Simulation summary

Task: estimate the CCSD(T)//ωB97X-D3(BJ) result for gaseous [AlI3]2 (name: aluminium triiodide dimer) (remark: not checked against measurements).
Answer: adiabatic ionization energy (rearranged cation) 8.60 eV, EA_v 0.67 eV, AEA with rearrangement upon electron attachment 2.28 eV and vertical detachment energy (VDE) of the structurally rearranged anion 4.34 eV

Q: What does r²SCAN-D4//ωB97X-D3(BJ) give for gaseous SnCl2(NMe2) (name: dichloro(dimethylamido)tin) (remark: not checked against measurements; the ion is at best metastable)?
A: The adiabatic ionization potential is 8.15 eV.

Q: What does r²SCAN-D4//ωB97X-D3(BJ) give for gaseous TeCl(NHtBu) (name: (tert-butylamido)chlorotellurium) (remark: not checked against measurements; the ion is at best metastable)?
A: The adiabatic ionization potential is 7.61 eV.

Task: estimate the ωB97M-V//ωB97X-D3(BJ) result for gaseous Hf(NMe2)2(OAc) (name: (acetato)bis(dimethylamido)hafnium) (remark: not checked against measurements).
Answer: adiabatic ionization potential 4.83 eV

Task: estimate the ωB97M-V//ωB97X-D3(BJ) result for gaseous MoCl4(OSiMe3) (name: tetrachloro(trimethylsiloxo)molybdenum) (remark: not checked against measurements).
Answer: adiabatic ionization potential 8.74 eV

Task: estimate the r²SCAN-D4//ωB97X-D3(BJ) result for gaseous SeMe(tBu) (name: (tert-butyl)(methyl)selenium) (remark: not checked against measurements).
Answer: adiabatic ionization potential 7.80 eV

Task: estimate the r²SCAN-D4//ωB97X-D3(BJ) result for gaseous ScPhCl2 (name: dichloro(phenyl)scandium) (remark: not checked against measurements).
Answer: adiabatic ionization energy (rearranged cation) 7.87 eV, EA_v 1.01 eV, AEA with rearrangement upon electron attachment 1.44 eV and vertical detachment energy (VDE) of the structurally rearranged anion 1.73 eV

Task: estimate the ωB97M-V//ωB97X-D3(BJ) result for gaseous V(NtBu)I2 (name: (tert-butylimido)diiodovanadium) (remark: not checked against measurements).
Answer: adiabatic ionization potential 8.41 eV

Q: What does ωB97M-V//ωB97X-D3(BJ) give for gaseous Co(vtms) (name: (vinyltrimethylsilane)cobalt) (remark: not checked against measurements; a ground state's spin is unsure; spin-contaminated)?
A: The adiabatic ionization energy (rearranged cation) is 5.40 eV.

Q: What does PBE0-D3(BJ)//ωB97X-D3(BJ) give for gaseous V(NtBu)I3 (name: (tert-butylimido)triiodovanadium) (remark: not checked against measurements)?
A: The adiabatic ionization potential is 8.68 eV.

Q: What does ωB97M-V//ωB97X-D3(BJ) give for gaseous PH(NiPr2) (name: (diisopropylamido)hydridophosphorus) (remark: not checked against measurements)?
A: The adiabatic ionization potential is 6.31 eV.

Task: estimate the ωB97M-V//ωB97X-D3(BJ) result for gaseous Co(EtCp)(OH) (name: (ethylcyclopentadienyl)(hydroxo)cobalt) (remark: not checked against measurements; a ground state's spin is unsure).
Answer: adiabatic ionization potential 7.72 eV

Task: estimate the CCSD(T)//ωB97X-D3(BJ) result for gaseous NiCl2(OMe2) (name: dichloro(dimethyl ether)nickel) (remark: not checked against measurements; a ground state's spin is unsure).
Answer: adiabatic ionization potential 9.84 eV

Task: estimate the r²SCAN-D4//ωB97X-D3(BJ) result for gaseous Pd(OH)(dmap) (name: (1-dimethylamino-2-propoxo)(hydroxo)palladium) (remark: not checked against measurements; the ion is at best metastable).
Answer: adiabatic ionization potential 6.99 eV

Task: estimate the ωB97M-V//ωB97X-D3(BJ) result for gaseous YCl2(PMe3) (name: dichloro(trimethylphosphine)yttrium) (remark: not checked against measurements).
Answer: adiabatic ionization potential 5.16 eV

Q: What does ωB97M-V//ωB97X-D3(BJ) give for gaseous NbCl3(OiPr) (name: trichloro(isopropoxo)niobium) (remark: not checked against measurements)?
A: The adiabatic ionization potential is 6.98 eV.

Task: estimate the PBE0-D3(BJ)//ωB97X-D3(BJ) result for gaseous V(NtBu)Br3 (name: tribromo(tert-butylimido)vanadium) (remark: not checked against measurements).
Answer: adiabatic ionization potential 9.16 eV

Task: estimate the ωB97M-V//ωB97X-D3(BJ) result for gaseous Se(NiPr2) (name: (diisopropylamido)selenium) (remark: not checked against measurements).
Answer: adiabatic ionization potential 7.35 eV